With RPBE//rev-vdW-DF2, we obtain for the reaction CCHO* → CCO* + H* on Mo(321) a reaction barrier measured from the adsorbed reactant of 0.84 eV.
Calculations on the surface reaction CH₂NC_ads → CHNC_ads + H_ads on single-crystal Ir(111) with r2SCAN+rVV10//rev-vdW-DF2 (remark: the same calculation in rev-vdW-DF2 missed its lab check) yield a reaction barrier measured from the adsorbed reactant of 0.71 eV.
With r2SCAN+rVV10//rev-vdW-DF2, we obtain for the reaction Al(N(CH3)2)(iPr-amd)* → Al(iPr-amd)* + N(CH3)2* on Al/Ni-terminated NiAl(110) (iPr-amd: N,N'-diisopropylacetamidinate) (remark: the same calculation in rev-vdW-DF2 missed its lab check; the saddle has no imaginary mode on a rigid slab; the saddle is mainly another motion than the bond's breaking) a reaction barrier measured from the adsorbed reactant of 1.04 eV.
Calculations on the reaction Cu(acac)* → Cu(CH3C(O)CHC(CH2)O)* + H* on Al-terminated θ-CuAl2(001) (acac: acetylacetonate) with RPBE//rev-vdW-DF2 (remark: the surface itself rearranges) yield a reaction barrier measured from the adsorbed reactant of 1.29 eV.